Simulation summary

We ran hybrid DFT (HSE06) on Rb$_2$ScGaBr$_6$ (R$\bar{3}$, No. 148) and found that its ΔE$_f$ is -1.7 eV/atom.

When Pt$_4$Zn$_3$Al (I4/mmm, No. 139) is calculated with optPBE-vdW, the ΔE$_f$ is -0.7 eV/atom.

When HfTa2Ru3 (P4/mmm) is calculated with DFT (r2SCAN), the ΔE$_f$ is -0.5 eV/atom.

We ran PET-OMat-S (machine-learned potential) on Ti2AlC (R3m) and found that its ΔE$_f$ is -0.7 eV/atom.

We ran DFT (PBEsol) on BaB2SiS6 (P1) and found that its ΔE$_f$ is -1.0 eV/atom.

Measurements on K2SeO4 (Pnma) find a formation enthalpy of -1112.5 kJ/mol (298.15 K, derived from Gibbs energy and entropy). When K$_2$SeO$_4$ (I4/mmm, No. 139) is calculated with MS2 (remark: doubtful: it includes the strain energy of another functional's geometry), the ΔE$_f$ is -1.1 eV/atom.

When BaNiZn (P63/mmc) is calculated with hybrid DFT (HSE06) (remark: doubtful: it includes the strain energy of another functional's geometry), the ΔE$_f$ is -0.1 eV/atom.

When BaAg2Ge2 (I4/mmm) is calculated with WC, the ΔE$_f$ is -0.4 eV/atom.

We ran optB86b-vdW on InNiVBr$_6$ (P312, No. 149) (remark: not the ground state; doubtful: it includes the strain energy of another functional's geometry) and found that its ΔE$_f$ is -0.9 eV/atom.

When YHfRuIr (I4/mmm, No. 139) is calculated with OFR2 (remark: doubtful: it includes the strain energy of another functional's geometry), the ΔE$_f$ is -0.8 eV/atom.

When MgAu$_2$ZnAl (P3m1, No. 156) is calculated with r2SCAN-L, the ΔE$_f$ is -0.4 eV/atom.

We ran DFT (r2SCAN) on MgZr2N (R3m) and found that its ΔE$_f$ is -1.0 eV/atom.

We ran DFT (r2SCAN) on LiCa$_3$Ru$_2$Ga$_6$ (R3m, No. 160) and found that its ΔE$_f$ is -0.4 eV/atom.

When Ti2MoPd (P4/mmm) is calculated with rev-vdW-DF2, the ΔE$_f$ is -0.4 eV/atom.

When In$_2$BAs$_2$Sb (Imm2, No. 44) is calculated with DFT-LDA, the ΔE$_f$ is 0.0 eV/atom.

We ran r2SCAN+D3(BJ)-ATM on Cs$_2$CaS$_2$ (Ibam, No. 72) and found that its ΔE$_f$ is -1.7 eV/atom.

When CdZnHg$_2$STe$_3$ (Amm2, No. 38) is calculated with rSCAN (remark: doubtful: it includes the strain energy of another functional's geometry), the ΔE$_f$ is -0.4 eV/atom.

When NbMo$_3$ (Fm$\bar{3}$m, No. 225) is calculated with rMS-RPBEl, the ΔE$_f$ is -0.1 eV/atom.

When TiTaAlC (P-6m2) is calculated with SCAN+rVV10 (remark: doubtful: it includes the strain energy of another functional's geometry), the ΔE$_f$ is -0.7 eV/atom.

When CsRbMg$_3$SiAs$_4$ (P2, No. 3) is calculated with DFT (r2SCAN), the ΔE$_f$ is -0.7 eV/atom.

We ran r2SCAN+SOC on SrLaAsS (R3m, No. 160) and found that its ΔE$_f$ is -2.1 eV/atom.

When Ti$_4$WCu$_3$ (P4/mmm, No. 123) is calculated with DFT (r2SCAN), the ΔE$_f$ is -0.1 eV/atom.

When LiRuF$_6$ (P312, No. 149) is calculated with BLYP (remark: doubtful: it includes the strain energy of another functional's geometry), the ΔE$_f$ is -2.2 eV/atom.

When Ca$_4$BiSe$_2$I (I4/mmm, No. 139) is calculated with PET-OMAD-S (machine-learned potential), the ΔE$_f$ is -1.6 eV/atom.

We ran MACE-MPA-0 (machine-learned potential) on InGa$_3$Al$_2$P$_6$ (P3m1, No. 156) and found that its ΔE$_f$ is -0.4 eV/atom.

We ran MACE-MPA-0 (machine-learned potential) on NbTi$_2$SiC$_4$ (P3m1, No. 156) and found that its ΔE$_f$ is -0.1 eV/atom.

We ran hybrid DFT (HSE06) on C$_4$SiGe$_3$ (R3m, No. 160) and found that its ΔE$_f$ is 0.9 eV/atom.

We ran DFT (r2SCAN) on Cs$_2$KInBrCl$_3$ (Pm, No. 6) and found that its ΔE$_f$ is -1.9 eV/atom.

When InAlNSb (P222$_1$, No. 17) is calculated with DFT (PBEsol), the ΔE$_f$ is 0.0 eV/atom.

When Cs$_2$RbRhCl$_6$ (Fm$\bar{3}$m, No. 225) is calculated with DFT (PBEsol), the ΔE$_f$ is -1.5 eV/atom.

We ran DFT (r2SCAN) on CsCdP (P$\bar{6}$m2, No. 187) and found that its ΔE$_f$ is -0.4 eV/atom.

We ran rVV10 on Bi$_4$S$_4$ICl$_3$ (P3m1, No. 156) and found that its ΔE$_f$ is -0.8 eV/atom.